Computed values

Crystal, Case, Theory, Remark, Result
reaction HfH(cyclo[CCHCHCHCH])Cp(NH)* → Hf(cyclo[CCHCHCHCH])Cp(NH)* + H* on Hf/N-terminated HfN(100), -, RPBE//rev-vdW-DF2, this method puts whole depositions too far uphill, ΔE of reaction with adsorbates at infinite separation 0.55 eV
the reaction Rh(hfac)(CO)* → Rh(hfac)* + CO* on Rh(100), hfac: hexafluoroacetylacetonate, optB88-vdW//rev-vdW-DF2, this method puts whole depositions too far uphill; a bond is so stretched that an adsorbate may be little more than its pieces, ΔE of reaction with adsorbates at infinite separation 0.27 eV
otherwise clean Si(111)-2×2 with adatoms, "reaction F* + H* → HF(g) (recombinative desorption) at an adatom and the nearest rest atom (Ge-F and Ge-H), 1.54 nm² cell", HSE06-D3(BJ)//r2SCAN+rVV10, not checked against measurements, "energy of reaction to the separated products 1.33 eV; ΔE(ads. products), pre-desorption reaction energy 1.27 eV; desorption energy of the volatile product 0.06 eV"
MoOBr3* → MoBr3* + O* on the Si-terminated Mo5Si3(110) surface, -, rev-vdW-DF2, this method puts whole depositions too far uphill, ΔE of reaction with adsorbates at infinite separation -1.25 eV
reaction SiH3CH3* → SiH2CH3* + H* on Si-terminated PtSi(011) (axes b < a < c) precovered with 3.8 CH2CHCH2 per nm², periodic surface cell of 1.58 square nanometres, r2SCAN+rVV10//rev-vdW-DF2, not checked against measurements, ΔE of reaction with adsorbates at infinite separation -0.45 eV
reaction Al(CH3)* + H* → Al* + CH4* on Al/Cu-terminated θ-CuAl2(101), -, RPBE//rev-vdW-DF2, this method puts whole depositions too far uphill, ΔE of reaction with adsorbates at infinite separation -0.14 eV
reaction ScBr2* + H* → ScBr* + HBr* on Sc/Si-terminated ScSi(010) (axes c < a < b), -, RPBE//rev-vdW-DF2, this method puts whole depositions too far uphill, ΔE of reaction with adsorbates at infinite separation 3.32 eV
the reaction Al(CH3)3I* → Al(CH3)2I* + CH3* on Al/Cu-terminated η2-CuAl(001) (axes b < c < a), -, rev-vdW-DF2, this method puts whole depositions too far uphill, ΔE of reaction with adsorbates at infinite separation -0.76 eV
fluorinated m-HfO2(-111) with 18.3 F/nm², "ligand transfer F* + TiCl4 → Cl* + TiFCl3, which hands Cl to a top Hf atom (originally bonded to 5 F and 3 O), in-plane supercell area: 1.31 nm2", ωB97M-V//r2SCAN+rVV10, "not checked against measurements; the ligand ends on another atom; the starting site has a lower form; the surface is metastable, as it has a lower form", energy of the separated products relative to the most strongly bound state found 1.33 eV
Ta(CH3)3(NH2)Cl2* dissociation into Ta(CH3)2(NH2)Cl2* + CH3* on the nitrogen-terminated (10-11) surface of ε-TaN, -, RPBE//rev-vdW-DF2, this method puts whole depositions too far uphill; a bond is so stretched that an adsorbate may be little more than its pieces; a pose with a barely broken bond is lower, ΔE of reaction with adsorbates at infinite separation -1.96 eV
surface reaction SiH3Cl_ad → SiH3_ad + Cl_ad on Si-terminated NiSi2(111) in the presence of 15.6 coadsorbed Ni per nm², periodic surface cell of 1.15 square nanometres, RPBE//rev-vdW-DF2, not checked against measurements, ΔE of reaction with adsorbates at infinite separation -0.17 eV
reaction N2H4* → 2 NH2* on Mo(321) precovered with 1.2 PhEt per nm², "1.67 nm² cell, PhEt: ethylbenzene", r2SCAN+rVV10//rev-vdW-DF2, not checked against measurements, ΔE of reaction with adsorbates at infinite separation -3.84 eV